Simulation summary

Crystal	Case	Method	Remark	Nuclear quadrupole coupling constant C_Q of ²H [MHz]	Asymmetry parameter of the nuclear quadrupole interaction
amorphous In-Ga-Zn-O (In:Ga:Zn = 2:3:1)	H atom (neighbours In at 1.72 Å (which has 5 O); nearest O at 2.59 and 2.60 Å) at interstitial H (charge -1; as H on metal; nearest metals In at 1.7 Å, In at 3.0 Å, Ga at 3.1 Å, Ga at 3.3 Å and Ga at 3.6 Å)	r²SCAN	such values missed their lab check, which had only other elements; a learned potential made the glass; usually not the lowest form at this charge	0.060	0.08